Calculated properties

Task: estimate the r2SCAN+rVV10 result for the band of the bend of OH bonded to Ga and In (the 3rd highest in wavenumber of 3 such; 2 modes per cell) at the reacting site before the step O-H* + AlMe3 → O-AlMe2* + CH4 on amorphous InGaZnO₄ with 6.9 OH/nm² (1.2 nm² cell) (remark: such values missed their lab check in r2SCAN+rVV10; one small patch, and a learned potential made the glass).
Answer: min. harmonic freq. in the band 800 cm-1 and highest harmonic frequency in the band 815 cm-1

Q: What does r2SCAN on r2SCAN+rVV10 geometries give for a C atom (bonded to 3 H and In; 1.3 Å above the adsorbate-free surface's top heavy atom) of intact adsorbed InMe3 on hydroxylated monoclinic ZrO₂(1̄11) surface (4.5 bridging OH/nm²) (coverage 0.75 per nm²) (remark: a bond of the surface opens)?
A: The ground-state Bader charge of C is -0.41 e, the Bader charge on C in the core-hole state, including the charge of the hole is -1.21 e and the Bader electrons gained by the adsorbate upon core-hole creation (overestimates the charge transfer) is 0.14.

Q: What does optB88-vdW//rev-vdW-DF2 give for the reaction Cu(hfac)(cod)(g) + 3 [Al(CH3)2Cl]2(g) → CuAl2(s) + Al(hfac)(CH3)2(g) + 3 Al(CH3)Cl2(g) + cod(g) + 7/3 CH3CCH(g) + 35/6 H2(g) (cod: 1,5-cyclooctadiene, hfac: hexafluoroacetylacetonate) (remark: this method missed its lab check, putting depositions too far uphill)?
A: The E_elec(products) − E_elec(reactants) is 8.93 eV, the reaction Gibbs energy at 200 °C with all gaseous species at partial pressures of 1 bar is 1.94 eV, the reaction Gibbs energy at 300 °C with all gaseous species at partial pressures of 1 bar is 0.74 eV and the reaction Gibbs energy at 400 °C with all gaseous species at partial pressures of 1 bar is -0.46 eV.

Task: estimate the transition-state theory with Eckart tunneling on r2SCAN-D4//ωB97X-D3(BJ) result for the gas-phase protolysis Si(OCH3)3(OH) + H2O → Si(OCH3)2(OH)2 + CH3OH (remark: the same calculation in ωB97M-V missed its lab check on rates).
Answer: log10 of the high-pressure-limit rate constant (cm³ molecule⁻¹ s⁻¹) at 100 °C -25.4, log10 of the high-pressure-limit rate constant (cm³ molecule⁻¹ s⁻¹) at 200 °C -23.2, log10 of the high-pressure-limit rate constant (cm³ molecule⁻¹ s⁻¹) at 300 °C -21.6 and log10 of the high-pressure-limit rate constant (cm³ molecule⁻¹ s⁻¹) at 400 °C -20.6

Task: estimate the r2SCAN+rVV10 result for the band of the rock of CH2 bonded to C and N (mixed with the rock of CH3 bonded to C; one mode per cell) at the reacting site after the step N-H* + Hf(NEtMe)4 → N-Hf(NEtMe)3* + HNEtMe on β-Si₃N₄(0001) with 6.0 NH₂/nm² and 6.0 NH/nm² (1.5 nm² cell) (remark: the product may have lower forms).
Answer: portion of the band attributable to the stated motion 45 %

Task: estimate the transition-state theory on r2SCAN+rVV10 with PBEsol's prefactor result for a lone Pt ad-atom on Mo(100) (remark: this method missed its lab check on barriers; the slab's magnetism may be an artefact).
Answer: k_hop,2 per path, second-easiest direction (T = 25 °C) 4.7e-07 s⁻¹, k_hop,2 per path, second-easiest direction (T = 100 °C) 0.0026 s⁻¹, k_hop,2 per path, second-easiest direction (T = 250 °C) 50 s⁻¹ and k_hop,2 per path, second-easiest direction (T = 400 °C) 12000 s⁻¹

Task: estimate the r2SCAN+rVV10 result for a Si atom (in C2H6Si; bonded to 2 C, and to 2 Pt of the surface) of the adsorbed product of the step SiMe3* → SiMe2* + Me* (earlier: SiMe3(NMe2) dissociates at its bond to NMe2) on pristine Pt(111) (coverage 0.94 per nm²) (remark: the program warned about the relaxation's electronic state; the product may have lower forms).
Answer: Si–C bond length 1.88 angstrom, adsorbate–substrate bond distance d(Si–Pt) 2.32 angstrom and perpendicular height above the outermost heavy atom of the adsorbate-free substrate 2.0 angstrom

Task: estimate the r2SCAN with a full core hole result for an O atom (neighbours In at 2.10 Å (which has 5 O), In at 2.12 Å (5 O), In at 2.33 Å (6 O), Zn at 2.46 Å (5 O)) in amorphous oxide of In and Zn in the atomic ratio 5:1 (defect-free, quenched sample 2, 1 eV broadening, energy scale calibrated to ZnO's measured peak) (remark: such values missed their lab check; a learned potential made the glass).
Answer: X-ray absorption onset E_onset at the O K edge (0.25 Mb criterion) 531.36 eV, intensity-weighted mean energy of the O K-edge absorption (528–548 eV) 537.99 eV, 1st peak energy in O K-XANES (of 3 peaks) 533.4 eV, position of the 2nd of 3 oxygen K-edge absorption peaks 536.7 eV and O K-edge absorption peak energy (3rd of 3 peaks) 544.3 eV

Task: estimate the PBEsol ΔSCF on r2SCAN+rVV10 geometries result for an N atom (bonded to 2 C and Si, and to Ru of the surface; one of 2 alike) of intact adsorbed SiH2(NMe2)2 on (2×2)-O/Ru(0001) (0.25 ML, hcp hollow) (coverage 0.99 per nm²) (remark: its lab check passed, but had no case like this; at best metastable, as a reacted form is lower; a bond of the surface opens).
Answer: N 1s core-level binding energy relative to EF (calibrated against one experimental peak) 398.26 eV

Task: estimate the PBEsol ΔSCF on r2SCAN+rVV10 geometries result for a C atom (bonded to O and 2 C, and to O of the surface) of intact adsorbed hexafluoroacetylacetone (enol) on amorphous HfO₂ with 6.7 F atoms/nm² (coverage 0.84 per nm²) (remark: not checked against measurements; one small patch, and a learned potential made the glass; the surface is metastable, as it has a lower form; a bond of the surface opens).
Answer: C 1s ΔBE (ref. C in gas-phase hfacH, bonded to O and 2 C, bonds to non-H atoms 1.31, 1.36 and 1.52 Å) -0.15 eV

Q: What does RPBE on rescaled r2SCAN geometries give for interstitial I (Iᵢ) in aluminum (Fm3̄m) (I takes a site of Al and pushes that atom out, under 1 bar of I2, if no compound forms) (remark: not checked against measurements; the small cell strains the interstitial, raising its energy)?
A: The log₁₀ ceq (dissolved I atoms per host atom, T = 100 °C) is -82.5, the log₁₀ ceq (dissolved I atoms per host atom, T = 400 °C) is -47.2 and the log₁₀ ceq (dissolved I atoms per host atom, T = 800 °C) is -30.8.

Task: estimate the harmonic transition-state theory on rev-vdW-DF2 result for the formation of Mo(PF₃)₃* and NH₂* from Mo(NH₂)(PF₃)₃* on the Mo/N-terminated (001) facet of β-phase Mo₂N (remark: this method missed its lab check on barriers).
Answer: base-10 logarithm of the forward reaction rate constant in s⁻¹ at 200 °C 2.5, base-10 logarithm of the forward reaction rate constant in s⁻¹ at 300 °C 4.4, base-10 logarithm of the forward reaction rate constant in s⁻¹ at 400 °C 5.8 and log10 of the site-normalized backward rate constant in s⁻¹ at unit coverages, 300 °C 9.6

Task: estimate the r2SCAN ΔSCF result for a pair made of S substituting for P and interstitial H (S_P–Hᵢ) in zinc-blende gallium phosphide (charge 0, atom: S with 3 Ga at 2.37 Å, part of the defect) (remark: such values missed their lab check, which had only other elements; one k-point can split like atoms by about 0.3 eV).
Answer: ΔEB(S 2p) relative to S_P (q = +1) -0.79 eV, initial-state component of the S 2p XPS chemical shift, referenced to sulfur substituting for phosphorus in the +1 charge state -0.88 eV and core-hole screening contribution to the S 2p binding-energy shift with respect to substitutional S_P with charge +1 0.09 eV

Q: What does PBEsol on HSE06 geometries give for a pair made of Hf substituting for Al and interstitial H (Hf_Al–Hᵢ) in theta-alumina (C2/m) (charge -1, spin 1/2, on the Al site with 6 O at a mean 1.93 Å, about Cs symmetry, nucleus: O with 3 Al at 1.79 Å, 3.27 Å from the atom with the most spin)?
A: The isotropic ¹⁷O hyperfine constant A_iso is -6.52 MHz, the A_dip(¹⁷O) (A∥ = A_iso + 2A_dip) is -1.66 MHz, the ¹⁷O quadrupole coupling constant is 2.73 MHz and the spin density integrated over the atom's Voronoi cell is 0.010 electrons.

Q: What does r2SCAN+rVV10 with PBEsol's Born charges and ε∞ give for the Sr₄Hf₃O₁₀ member of the Ruddlesden-Popper homologous series ((001) film at -2% biaxial strain, space group P21/c, the ideal Ruddlesden-Popper cell's axes a ≤ b, single domain at 0 K and fixed strain) (remark: not checked against measurements; the Ruddlesden-Popper cell can't hold tilts that may lower it)?
A: The average static permittivity ⟨εs⟩ is 25.5, the static dielectric constant perpendicular to the film is 18.4, the static dielectric constant ε0 in the a direction is 29.1, the b-axis static dielectric constant is 29.1 and the zero-frequency relative permittivity for E ∥ c is 18.4.

Q: What does r2SCAN + T-matrix and Boltzmann transport give for Al substituting for C (AlC) in 4H-silicon carbide (4H polytype, hexagonal (h) C site, charge +4, 1 unpaired electron, Al relaxed off the site, like an interstitial beside a vacancy, no free-carrier scattering, 1e20 defects/cm³, 300 K, relaxation-time approximation) (remark: this method missed its lab check on dopants that give free carriers; the defect's scattering is probably a little low; leaves out scattering by the defect's spin or reorientation; rough, as its electronic state depends on the k-points)?
A: The frequency below which phonons contribute 50% of κL is 2.1 THz and the MFP below which phonons contribute 50% of the lattice thermal conductivity is 1600 nm.

Task: estimate the r2SCAN+rVV10 result for BF₃ on a chlorinated rutile TiO₂(110) slab with 2.6 terminal and 2.6 bridging Cl per square nanometre (coverage 0.87 per nm², intact).
Answer: surface deformation energy 0.86 eV, energy cost of distorting the adsorbate from its free geometry to its adsorbed geometry 1.92 eV, adsorbate-surface interaction energy E_int at the adsorbed geometry -3.67 eV, non-local dispersion part of the adsorption energy -0.36 eV, change in vibrational zero-point energy (ZPE) due to adsorption 0.04 eV and highest harmonic wavenumber of the adsorbate 1301 cm-1

Task: estimate the one-shot HSE06 on r2SCAN+rVV10 orbitals and geometries result for a free-standing (101) film of 6 cation layers cut from tetragonal (P42/nmc) ZrO2 (indexed on a 3.6 × 3.6 × 5.2 Å cell, with 2 H2O taken up on each face, doped with 1 Sr for Zr and 1 O vacancy per 45 Å² cell, dopants in the middle layers) (remark: not checked against measurements; includes a rearrangement of a face).
Answer: dopant formation energy with rock-salt SrO as source and monoclinic ZrO₂ as sink 0.303 eV per Sr

Q: What does r2SCAN with semicore states give for an O atom (bonded to 3 In at 2.10 to 2.13 Å) in amorphous oxide of In and Ga in the atomic ratio 1:2 (defect-free, quenched sample 6) (remark: such values missed their lab check; a learned potential made the glass)?
A: The ¹⁷O quadrupole coupling constant (C_Q) is 4.49 MHz.

Q: What does r2SCAN meta-GGA give for Pt migration by the interstitial mechanism in Ta4N3 (I4/mmm) (vacancy-ordered rock-salt structure)?
A: The QTAIM charge of Pt in the ground-state configuration is -1.48 e, the μ(Pt) in the lowest-energy state is 0 Bohr magnetons, the relaxation volume in the lowest-energy state is 18.2 Å³, the closest Pt-Ta contact in the lowest-energy structure is 2.40 angstrom and the closest Pt-N contact in the lowest-energy structure is 3.08 angstrom.

Q: What does PBEsol + non-self-consistent spin-orbit coupling on rescaled r2SCAN geometries give for a freestanding (101̄0) thin film (t = 1.9 nm) of Pt₂Al₃ (P3̄m1) (16 atomic layers, both faces Al-terminated, 300 K, current along [0001]) (remark: not checked against measurements)?
A: The G_ball/W is 5.74 G₀/nm, the ballistic conductance per unit cross-sectional area is 0.235 ×10¹⁵ S/m², the Sharvin conductance per unit area relative to the bulk value is 0.772 and the conductivity ratio σ/σ_bulk assuming equal, constant relaxation times is 0.642.

Task: estimate the RPBE result for diffusion of the interstitial O along the (011) twin boundary in C54 TiSi2 (with a the shortest axis and c the longest) (remark: not checked against measurements).
Answer: migration energy along [100] 0.97 eV, migration energy along [011̄] 0.64 eV, lowest-direction migration energy relative to bulk 0.29 eV and migration barrier in the easiest direction minus the bulk's, plus the segregation energy -0.43 eV

Q: What does r2SCAN+rVV10 give for a neutral Al atom on C's site in diamond(110):H (1.07 nm² cell) (remark: this method missed its lab check)?
A: The surface-layer segregation energy relative to the fifth atomic layer (negative if favorable) is -3.58 eV, the energy of segregation to atomic layer 3 from atomic layer 5 (negative values favor segregation) is -0.37 eV, the segregation energy E(L4) − E(L5) is -0.07 eV and the segregation energy from the fifth atomic layer to the top atomic layer, with that site's H gone to the gas as ½ H2 (negative if favourable) is -2.79 eV.

Q: What does rev-vdW-DF2 give for the band of the twist of GeH2 bonded to two Ge (one mode per cell) at the reacting site after the step Ge2H6(g) → Ge2H5* + H* (at the two atoms of one dimer (bare Ge and bare Ge)) on (2×1) Si(001) with H termination everywhere else (2.4 nm² cell) (remark: not checked against measurements; the product may have lower forms)?
A: The integrated IR absorption intensity per cell, polarised along the surface normal is 8.9 km/mol.